Calculated properties

Compound, Space group, System, Theory, Result
LiNbO3-type LiTaO3, -, Hf(Ta), DD-RSH-CAM, "nearest-neighbour distance d_NN of Hf (neighbour: O), charge +3 1.92 Å; Hf off-site displacement, q = +3 0.34 Å; nearest-neighbour distance d_NN of Hf (neighbour: O), charge -1 2.01 Å; Hf off-site displacement, q = -1 0.02 Å"
alpha-Al2O3, R-3c, Hf(Al), DD-RSH-CAM, "nearest-neighbour distance d_NN of Hf (neighbour: O), charge -3 1.99 Å; Hf off-site displacement, q = -3 0.31 Å; nearest-neighbour distance d_NN of Hf (neighbour: O), charge -5 2.14 Å; Hf off-site displacement, q = -5 0.33 Å"